DFT results

Crystal, Space group, Method, Remark, "Energy of mixing ΔE_mix (reference states: MoNi4 and WNi4, both in space group I4/m) [meV per atom]"
tetragonal ordered Mo0.5W0.5Ni4, P4/m, LDA, doubtful: it includes the strain energy of another functional's geometry, 0.008